{"formula": "Ti2IrNiCu2Al2", "sg": "P-4m2, no. 115", "xc": "r2SCAN", "phonon-limited resistivity at 300 K [μΩ cm]": 58.8}
{"formula": "SnGeSi", "sg": "P-3m1, no. 164", "xc": "GFN1-xTB (tight binding)", "volume [Å³/atom]": 26.0}
{"formula": "BaSr2NiO4", "sg": "C2/c", "xc": "PBEsol+DMFT", "calculated band gap [eV]": 2.75}
{"formula": "BaMg2Au", "sg": "R3m, no. 160", "xc": "LDA", "calculated band gap [eV]": 0.00}
{"formula": "La2CrMoO8", "sg": "C2, no. 5", "case": "+3% uniaxial strain along [001], other dimensions held", "xc": "SevenNet-0 (machine-learned potential)", "lowest optical phonon at the zone centre (negative if imaginary) [cm⁻¹]": 26.31}
{"formula": "Cu8Ag", "sg": "I4/mmm, no. 139", "xc": "EAM (force field)", "remark": "without LO-TO splitting", "top optical phonon [cm-1]": 226}
{"formula": "GeSn2Se6", "sg": "C2/m", "xc": "rVV10", "energy of formation [eV/atom]": -0.22}
{"formula": "CsClF6", "sg": "R-3", "case": "+1.6% biaxial strain in the (0001) plane", "xc": "r2SCAN+D3(BJ)-ATM", "calculated smallest direct gap [eV]": 3.707}
{"formula": "ordered Sr0.5Ca0.5ScSbO", "sg": "Pmm2, no. 25", "xc": "N12", "energy of formation [eV/atom]": -1.90}
{"formula": "Mg2GaSi", "sg": "Amm2", "case": "-0.75% uniaxial strain along [100]", "xc": "SevenNet-l3i5 (machine-learned potential)", "energy relative to the unstrained cell [meV/atom]": 0.184, "uniaxial stress, positive in tension [GPa]": -0.405}
{"formula": "La2PdCuGe2", "sg": "P-6m2, no. 187", "case": "on the lattice of La2NiCuGe2", "xc": "SOGGA", "density of states within about 0.2 eV of the Fermi level [states/eV per atom]": 0.470}
{"formula": "TaPt", "sg": "R-3m, no. 166", "xc": "HSE06", "density of states within about 0.2 eV of the Fermi level [states/eV per atom]": 0.605, "mean Fermi velocity [10⁵ m/s]": 6.551}